TaPt5Si (P4/mmm), (001) surface | RPBE (remark: on (001), nearest to Pt) | barrier to splitting gaseous H2 in RPBE: 0.82 eV | transition-state energy for splitting H2 in RPBE: 0.82 eV | energy of H2's fragments side by side in RPBE: 0.27 eV
(0001) Nb2In2C surface (R-3m) | RPBE | barrier to splitting gaseous H2 in RPBE: 1.02 eV | transition-state energy for splitting H2 in RPBE: 1.02 eV | energy of H2's fragments side by side in RPBE: 0.34 eV
(110) Y3Cu4Sn4 surface (Immm) | RPBE (remark: on (110), nearest to Sn) | barrier to splitting gaseous H2 in RPBE: 0.65 eV | barrier to splitting adsorbed H2 in RPBE: 0.75 eV | transition-state energy for splitting H2 in RPBE: 0.65 eV | energy of H2's fragments side by side in RPBE: 0.10 eV
(10-10) CoCuGa3 surface (P3m1) | RPBE | barrier to splitting gaseous H2 in RPBE: 0.86 eV | transition-state energy for splitting H2 in RPBE: 0.86 eV | energy of H2's fragments side by side in RPBE: 0.36 eV
FeAlB (Cmcm), (010) surface | RPBE (remark: on (010), nearest to Al) | barrier to splitting gaseous H2 in RPBE: 0.46 eV | transition-state energy for splitting H2 in RPBE: 0.46 eV | energy of H2's fragments side by side in RPBE: -0.58 eV
ScPtZn (Pnma), (210) surface | RPBE | barrier to splitting gaseous H2 in RPBE: 0.35 eV | transition-state energy for splitting H2 in RPBE: 0.35 eV | energy of H2's fragments side by side in RPBE: -0.19 eV
FeSi2 (P4/mmm), (101) surface | RPBE | barrier to splitting gaseous H2 in RPBE: 0.33 eV | transition-state energy for splitting H2 in RPBE: 0.33 eV | energy of H2's fragments side by side in RPBE: 0.33 eV
MgCoSi (P4/nmm), (001) surface | RPBE (remark: on (001), nearest to Mg and Si) | barrier to splitting gaseous H2 in RPBE: 0.69 eV | transition-state energy for splitting H2 in RPBE: 0.69 eV | energy of H2's fragments side by side in RPBE: 0.19 eV
(110) Ru2GaGe surface (Fm-3m) | RPBE (remark: on (110), nearest to Ru) | barrier to splitting gaseous H2 in RPBE: 0.08 eV | barrier to splitting adsorbed H2 in RPBE: 0.04 eV | transition-state energy for splitting H2 in RPBE: -0.34 eV | energy of H2's fragments side by side in RPBE: -0.41 eV
(100) antiperovskite Sc3AlN surface | RPBE | barrier to splitting gaseous H2 in RPBE: 0.21 eV | barrier to splitting adsorbed H2 in RPBE: 0.35 eV | transition-state energy for splitting H2 in RPBE: 0.21 eV | adsorption energy of whole H2 in RPBE: -0.15 eV | energy of H2's fragments side by side in RPBE: -1.41 eV
(100) LaCoGaGe2 surface (I4mm) | RPBE | barrier to splitting gaseous H2 in RPBE: 0.49 eV | barrier to splitting adsorbed H2 in RPBE: 0.97 eV | transition-state energy for splitting H2 in RPBE: 0.49 eV | adsorption energy of whole H2 in RPBE: -0.47 eV | energy of H2's fragments side by side in RPBE: 0.15 eV
(001) Fe2AlSi3 surface (P4/nmm) | RPBE (remark: on (001), nearest to Al) | barrier to splitting gaseous H2 in RPBE: 0.06 eV | transition-state energy for splitting H2 in RPBE: 0.06 eV